Crystal	Symmetry	Functional	Surface energy σ [J/m²]
CaCo3O6(310)	Cmcm, no. 63	r²SCAN	1.39
BaNdAgTe3(130)	Cmcm, no. 63	r2SCAN+rVV10	0.49
Co3H(0001)	P6_3/mmc, no. 194	r²SCAN	1.37
Co4As11Te(100)	Cm, no. 8	r²SCAN	0.77